Computed values

- Fe1 Ga1 Y2 (P4/mmm): r2SCAN unscreened plasma frequency 3.42 eV, √⟨v_F²⟩ 3.38 ×10⁵ m/s, ρ0 × λ 17.4 ×10⁻¹⁶ Ω m², lowest free-carrier plasma energy 1.83 eV, largest principal plasma frequency 3.98 eV, resistivity scaling figure of merit ρλ for the best axis 13.1 ×10⁻¹⁶ Ω m²
- Lu2Pt (Pnma): r2SCAN unscreened plasma frequency 2.43 eV, √⟨v_F²⟩ 2.57 ×10⁵ m/s, ρ0 × λ 22.7 ×10⁻¹⁶ Ω m², lowest free-carrier plasma energy 1.71 eV, largest principal plasma frequency 3.01 eV, resistivity scaling figure of merit ρλ for the best axis 15.4 ×10⁻¹⁶ Ω m²
- C3 Cr4 Sc2 Zn3 (C2/c): r2SCAN unscreened plasma frequency 0.77 eV, √⟨v_F²⟩ 1.03 ×10⁵ m/s, ρ0 × λ 93.8 ×10⁻¹⁶ Ω m², lowest free-carrier plasma energy 0.74 eV, largest principal plasma frequency 0.84 eV, resistivity scaling figure of merit ρλ for the best axis 83.1 ×10⁻¹⁶ Ω m²
- Ag1 Au4 Ga1 (Imma): r2SCAN unscreened plasma frequency 6.88 eV, √⟨v_F²⟩ 10.3 ×10⁵ m/s, ρ0 × λ 11.2 ×10⁻¹⁶ Ω m², lowest free-carrier plasma energy 6.38 eV, largest principal plasma frequency 7.76 eV, resistivity scaling figure of merit ρλ for the best axis 9.22 ×10⁻¹⁶ Ω m²
- B2 Dy1 Ru3 (P6/mmm): r2SCAN unscreened plasma frequency 4.50 eV, √⟨v_F²⟩ 4.17 ×10⁵ m/s, ρ0 × λ 11.2 ×10⁻¹⁶ Ω m², lowest free-carrier plasma energy 3.97 eV, largest principal plasma frequency 5.42 eV, resistivity scaling figure of merit ρλ for the best axis 8.84 ×10⁻¹⁶ Ω m²
- Mo1 P1 V1 (Pnma): r2SCAN unscreened plasma frequency 3.75 eV, √⟨v_F²⟩ 2.93 ×10⁵ m/s, ρ0 × λ 11.2 ×10⁻¹⁶ Ω m², lowest free-carrier plasma energy 3.18 eV, largest principal plasma frequency 4.48 eV, resistivity scaling figure of merit ρλ for the best axis 8.01 ×10⁻¹⁶ Ω m²
- Co1 Ir1 V1 W1 (Pmmm): r2SCAN unscreened plasma frequency 5.75 eV, √⟨v_F²⟩ 4.70 ×10⁵ m/s, ρ0 × λ 7.74 ×10⁻¹⁶ Ω m², lowest free-carrier plasma energy 3.81 eV, largest principal plasma frequency 6.57 eV, resistivity scaling figure of merit ρλ for the best axis 5.75 ×10⁻¹⁶ Ω m²
- Cr5 Rh1 V6 (Immm): r2SCAN unscreened plasma frequency 4.60 eV, √⟨v_F²⟩ 4.16 ×10⁵ m/s, ρ0 × λ 11.3 ×10⁻¹⁶ Ω m², lowest free-carrier plasma energy 4.17 eV, largest principal plasma frequency 5.02 eV, resistivity scaling figure of merit ρλ for the best axis 9.63 ×10⁻¹⁶ Ω m²
- VRu2Rh (P4/mmm): r2SCAN unscreened plasma frequency 6.98 eV, √⟨v_F²⟩ 5.20 ×10⁵ m/s, ρ0 × λ 5.70 ×10⁻¹⁶ Ω m², lowest free-carrier plasma energy 6.96 eV, largest principal plasma frequency 6.99 eV, resistivity scaling figure of merit ρλ for the best axis 5.69 ×10⁻¹⁶ Ω m²
- La1 Mg1 Sn1 (P4/nmm): r2SCAN unscreened plasma frequency 1.96 eV, √⟨v_F²⟩ 3.44 ×10⁵ m/s, ρ0 × λ 47.4 ×10⁻¹⁶ Ω m², lowest free-carrier plasma energy 1.91 eV, largest principal plasma frequency 1.99 eV, resistivity scaling figure of merit ρλ for the best axis 44.7 ×10⁻¹⁶ Ω m²
- Ir6 Mn1 Ni2 (P-1): r2SCAN unscreened plasma frequency 3.22 eV, √⟨v_F²⟩ 2.49 ×10⁵ m/s, ρ0 × λ 12.8 ×10⁻¹⁶ Ω m², lowest free-carrier plasma energy 2.39 eV, largest principal plasma frequency 3.94 eV, resistivity scaling figure of merit ρλ for the best axis 9.02 ×10⁻¹⁶ Ω m²
- La2Ir4ZnAs3 (P-4m2): r2SCAN unscreened plasma frequency 3.12 eV, √⟨v_F²⟩ 4.13 ×10⁵ m/s, ρ0 × λ 22.4 ×10⁻¹⁶ Ω m², lowest free-carrier plasma energy 2.12 eV, largest principal plasma frequency 3.51 eV, resistivity scaling figure of merit ρλ for the best axis 17.9 ×10⁻¹⁶ Ω m²